DFT results

| Crystal | Symmetry | Functional | λ_dip (reflectance) [nm] | Reflectance at the dip minimum [%] |
|---|---|---|---|---|
| orthorhombic Yb2CdSb2 | Cmc2_1, orthorhombic | r2SCAN+rVV10 | 710 | 32 |
| Ti2Ni2Cu2InGa | P-4m2 | r²SCAN | 440 | 42 |
| YZr3N4 | Cmmm | r²SCAN | 420 | 7 |
| Ag2ZrIn | Fm-3m | r²SCAN | 440 | 39 |
| orthorhombic Y2Pd5Ga4 | Fmmm, orthorhombic | r²SCAN | 440 | 38 |
| TaNiPt4 | Cmmm | r²SCAN | 520 | 57 |
| orthorhombic TiRuO4 | Cmmm, orthorhombic | r²SCAN | 580 | 18 |
| orthorhombic Ti3W | Cmcm, orthorhombic | r²SCAN | 500 | 45 |
| tetragonal ordered Mg0.5Zn0.5Au7 | P4/mmm, tetragonal | r²SCAN | 490 | 41 |
| CaZnBi2 | P4/nmm | r2SCAN+rVV10 | 670 | 38 |
| orthorhombic Ni2InSn | Pmmn, orthorhombic | r²SCAN | 510 | 48 |
| orthorhombic LaY2Si4 | Immm, orthorhombic | r²SCAN | 470 | 39 |
| tetragonal MnCo2Zn | P4/mmm, tetragonal | r²SCAN | 720 | 51 |
| tetragonal SrRuAgP | P4/nmm, tetragonal | r²SCAN | 390 | 33 |
| orthorhombic TiFe6Ga | Cmmm, orthorhombic | r²SCAN | 470 | 50 |
| tetragonal Pt4CuAl3 | I4/mmm, tetragonal | r²SCAN | 490 | 45 |
| orthorhombic V2RuIr5 | Pbam, orthorhombic | r²SCAN | 620 | 65 |
| rhombohedral ScHf2Ru4Al | R-3m, rhombohedral | r²SCAN | 640 | 40 |
| monoclinic BaIrO3 | C2/m | r²SCAN | 570 | 14 |
| CaLa2Ga6 | P6/mmm | r²SCAN | 540 | 43 |
| orthorhombic Y2MgRh2 | Immm, orthorhombic | r²SCAN | 480 | 45 |
| rhombohedral ordered SnTe0.5Se0.5 | R3m, rhombohedral | r2SCAN+rVV10 | 500 | 47 |
| orthorhombic Sc6Ru5Cu | Immm, orthorhombic | r²SCAN | 450 | 39 |
| tetragonal TaZn2Ga4 | I4/mmm, tetragonal | r²SCAN | 620 | 38 |
| quaternary Heusler MnCoNiSn | F-43m, cubic | r²SCAN | 500 | 31 |
| tetragonal NbAu3Zn2 | P4/mmm, tetragonal | r²SCAN | 510 | 51 |
| tetragonal Mg2NiIn | P4/mmm, tetragonal | r²SCAN | 530 | 62 |
| tetragonal Sr3Ta2O7 | I4/mmm, tetragonal | r²SCAN | 510 | 1 |
| Ti2TaRh5 | Pbam | r²SCAN | 540 | 55 |
| orthorhombic RhCuAuIn | Pmmm, orthorhombic | r²SCAN | 440 | 48 |
| trigonal Ir2Al2Si | P-3m1, trigonal | r²SCAN | 540 | 25 |
| tetragonal LaGa2Al2 | P4/nmm, tetragonal | r²SCAN | 500 | 59 |